Calculated properties

* zinc blende Al0.75Sc0.25N with In on 2.08% of the cation sites, stress-free, one quasi-random Al35Sc12InN48 cell: r2SCAN+rVV10 cell volume normalised by the number of cation sites 22.82 Å³
* polar Pca2₁ phase of HfO$_2$ with 6.25 cat.% Y and F on 3.12% of anion sites, fully relaxed, single Hf$_{30}$Y$_2$O$_{62}$F$_2$ SQS: r2SCAN+rVV10 cell volume normalised by the number of cation sites 33.52 Å³, mean polar off-site displacement of the anion sublattice from fluorite 0.283 Å
* polar orthorhombic (Pca21) HfO2, (101) film at +2% biaxial strain, uniform polarization reversal through the tetragonal structure: r2SCAN+rVV10 volume per cation site (TS) 33.53 Å³, calculated band-gap energy (at the transition state) 5.1 eV
* Mg+Ti co-substituted rocksalt GaN (cation-site fractions: 12.5% Mg, 12.5% Ti), fully relaxed, single Ga$_{36}$Mg$_6$Ti$_6$N$_{48}$ SQS: r2SCAN+rVV10 cell volume normalised by the number of cation sites 18.92 Å³